Computed values

Within rev-vdW-DF2, the band of the Si-H stretch of SiH bonded to Ge and two Si (one mode per cell) at the reacting site before the step Cl* + H* → HCl(g) (at two bonded surface atoms (Si-Cl and Ge-H)) on otherwise H-covered Si(110) (1.3 nm² cell) is found to have a vibrational frequency in the harmonic approximation of 2081 1/cm.

Within PBEsol, the band of the O-H stretch of hydrogen-bonded OH bonded to Si (the lower in wavenumber of 2 such; one mode per cell) at the reacting site after the step O-H* + Mo(NtBu)2(NMe2)2 → O-Mo(NtBu)2(NMe2)* + HNMe2 on α-cristobalite SiO2(101) slab bearing 4.9 single silanols (≡Si-OH) per square nanometer of surface (simulation cell of 1.6 nm²) (remark: such values missed their lab check in r2SCAN+rVV10; the product may have lower forms) is found to have a vibrational frequency in the harmonic approximation of 2735 1/cm.